crystal & symmetry & system & functional & remark & result \\
\hline
TaSi$_{2}$ & No. 180 & Sn on Si's site at the stacking fault on (0001), with a shift of 1/6[2-1-10] & DFT (r2SCAN) & - & Bader charge of Sn at the site nearest the fault plane -0.11 e; d$_{NN}$(Sn), site closest to fault plane 2.684 Å; QTAIM charge of Sn at a site remote from the fault -0.14 e; d$_{NN}$(Sn) far from the fault 2.671 Å; relaxation volume far from the fault 9.2 Å3 \\
amorphous HfO2 with 6.7 OH per nm² & - & (cyclopentadienyl)tris(dimethylamido)zirconium adsorbed, 1.19 nm² cell & r²SCAN+rVV10 & not checked against measurements; includes a rearrangement of the surface; one patch of a glass that a learned potential made & adsorption energy for molecular (undissociated) adsorption, negative if favorable -1.78 eV \\